First-principles data

Al$_3$In$_2$Sb$_5$ in I$\bar{4}$m2, #119, (001)-oriented surface / r²SCAN+rVV10 / surface energy: 0.8 J/m2
N$_4$TiZn$_2$Zr in Pc, #7, (101)-oriented surface / DFT (r2SCAN) / surface energy: 1.4 J/m2
FeRuSi$_4$ in Cmce, #64, (101)-oriented surface, no spin / DFT (r2SCAN) / surface energy: 1.8 J/m2
MgMnS$_2$ in P$\bar{4}$m2, #115, (113)-oriented surface / DFT (r2SCAN) / surface energy: 0.8 J/m2
AgGeSbSe3 in Cc, (001) surface / DFT (r2SCAN) / surface energy: 0.2 J/m2
Ge$_3$S$_8$Si in P$\bar{4}$, #81, (111)-oriented surface / r²SCAN+rVV10 / surface energy: 0.6 J/m2
Ca$_4$O$_{24}$Re$_2$Sr$_7$W$_2$ in I4$_1$/a, #88, (110)-oriented surface / DFT (r2SCAN) (remark: may be polar) / surface energy: 1.0 J/m2
ErHg in Pm-3m, (221) surface / DFT (r2SCAN) / surface energy: 1.2 J/m2
Ge$_2$O$_6$Sn in P321, #150, (10$\bar{1}$1)-oriented surface / DFT (r2SCAN) / surface energy: 1.6 J/m2
BCuS$_2$ in P$\bar{4}$m2, #115, (112)-oriented surface / DFT (r2SCAN) / surface energy: 0.2 J/m2
Mg$_4$N$_{12}$P$_6$S in I$\bar{4}$3m, #217, (110)-oriented surface / DFT (r2SCAN) / surface energy: 2.1 J/m2
Mg$_4$O$_{30}$Zr$_{13}$ in P$\bar{1}$, #2, ($\bar{2}$12)-oriented surface / DFT (r2SCAN) / surface energy: 1.0 J/m2
GaAlSiO4 in Pna21, (010) surface / DFT (r2SCAN) / surface energy: 0.9 J/m2
Mg$_3$Sb$_2$ in I4$_1$/acd, #142, (101)-oriented surface / DFT (r2SCAN) (remark: perhaps lowered by a distortion) / surface energy: 0.6 J/m2
CaNd$_3$Te$_4$ in R$\bar{3}$m, #166, (10$\bar{1}$7)-oriented surface / DFT (r2SCAN) / surface energy: 0.6 J/m2
Sn3As4 in P-43m, (211) surface / r²SCAN+rVV10 (remark: may be polar) / surface energy: 0.7 J/m2